DFT results

r2SCAN+rVV10 run on hydroxylated α-cristobalite SiO2(101) with 4.9 single silanols per nm², reaction O-WCl4* + N2H4 → O-WCl3(NHNH2)* + HCl (co-reactant's ligand exchange; following O-H* + WCl5 → O-WCl4* + HCl; the grafted W is bonded to one O and one OH of the surface), 1.63 nm² surface cell (remark: this method missed its lab check on barriers; the saddle may be that of another motion) finished: ΔE‡ (from the adsorbed state) = 1.33 eV, transition-state energy relative to the separated reactants = -0.48 eV
r2SCAN+rVV10 run on HfSiO4 (amorphous), reaction Hf-O + H2S → Hf-SH + H-O of one molecule with one Hf-O bond, single site chosen for a low-energy product: bond length 1.97 Å, Hf under attack with 6 O neighbors, departing O with 2 Hf neighbors and a bond angle of 107° (remark: barely checked against measurements; a learned potential made the glass; other bonds change too; probably about 0.2 eV too low, to judge by coupled cluster on molecules; the search is unsure in glasses with a metal; includes the molecule's move from another atom, where it may react more easily; the attacked bond doesn't fully break) finished: E_act with respect to the molecule's most favorable state next to the bond = 0.91 eV
HSE06-D3(BJ)//r2SCAN+rVV10 run on amorphous Si3N4 slab bearing 4.3 NH2 and 4.3 NH per square nanometer of surface, etch step (*N)2(*NH)SiF + HF(g) + NH3(g) → (*N)2SiF2 + *NH2 + NH3(g) (HF breaking the Si-N back bond (to *NH), with NH3 as the proton's relay), at the Si atom initially bonded to one F (1.61 Å) and three N (1.70, 1.78, 1.82 Å), 1.70 Å bond cleaved, 1.16 nm² surface cell (remark: r2SCAN+rVV10 missed its lab check on barriers; a barrierless path may exist; a higher saddle may lie on the way; its edge-sharing tetrahedra may be unusually reactive; one patch of a glass that a learned potential made; one site of one small amorphous model; other bonds change too; the saddle covers only a later part of the step; the saddle may be that of another motion; the surface is metastable, as it has a lower form) finished: Ea from the start of the path = 4.15 eV, transition-state energy relative to the separated reactants = 1.18 eV, effective barrier (largest energy rise from an earlier to a later state along the pathway, including desorption) = 4.27 eV
RPBE//r2SCAN+rVV10 run on otherwise H-covered InN(0001), reaction C2H5* + H* → C2H6(g) (recombinative desorption) at two neighbouring top atoms (In-C2H5 and In-H), H on three top atoms in four, 1.30 nm² cell (remark: r2SCAN+rVV10 missed its lab check on barriers) finished: ΔE‡ = 1.63 eV
PBE0-D3(BJ) on r2SCAN+rVV10 geometries run on Hf2Si2O5N2 (amorphous), reaction Hf-O + NH3 → Hf-NH2 + H-O of one molecule with one Hf-O bond, single typical site: bond length 2.33 Å, Hf under attack with 5 O and 2 N neighbors, departing O with 1 Si and 2 Hf neighbors at 87° and 108° to the bond (remark: barely checked against measurements; a learned potential made the glass; other bonds change too; probably about 0.2 eV too low, to judge by coupled cluster on molecules; the search is unsure in glasses with a metal; includes the molecule's move from another atom, where it may react more easily; the attacked bond doesn't fully break) finished: E_act with respect to the molecule's most favorable state next to the bond = 1.48 eV
HSE06-D3(BJ)//r2SCAN+rVV10 run on sixfold-coordinated site on the α-AlF3 (01-12) surface, ligand transfer F* + Si(CH3)3(NMe2) → NMe2* + SiF(CH3)3, which hands NMe2 to a top Al atom (originally bonded to 6 F), 1.92 nm² surface cell (remark: r2SCAN+rVV10 missed its lab check on barriers; a higher saddle may lie on the way; the barrier may be largely the molecule's release from another site) finished: barrier height measured from the adsorbed state = 1.07 eV, transition-state energy relative to the separated reactants = -0.27 eV, reverse activation barrier relative to the adsorbed products = 0.99 eV, overall activation energy with desorption included, taken as the largest climb from any state to a later one = 1.62 eV
RPBE//r2SCAN+rVV10 run on fluorinated α-Al2O3(0001) with 5.1 terminal F and 5.1 μ-F per nm², etch step *AlF2 + *O + HF(g) + HF(g) → *AlF2-F + *O-H + HF(g) (HF splitting its H-F bond over AlF2 and O, with a second HF as the proton's relay), 1.37 nm² surface cell (remark: not checked against measurements; a barrierless path may exist; a higher saddle may lie on the way; the molecule first splits at other atoms; the saddle covers only a later part of the step) finished: barrier height ΔE‡ above the adsorbed pre-reaction complex = 0.80 eV, transition-state energy relative to the separated reactants = 0.11 eV
rev-vdW-DF2//r2SCAN+rVV10 run on (111) surface of germanium with one H atop every top-layer Ge atom, etch step I(g) → I (on its neighbour Ge), with the surface's Ge-Ge (the named bond) parted, which frees GeI3 (the first reaction of I• near the Ge-Ge back bond of (*Ge)GeI3), 1.25 nm² surface cell (remark: r2SCAN+rVV10 missed its lab check on barriers; a barrierless path may exist; a lower path may exist; another bond may react more easily; semilocal DFT tends to lower or remove radicals' barriers) finished: barrier height measured from the adsorbed state = 0.50 eV, reverse barrier = 1.14 eV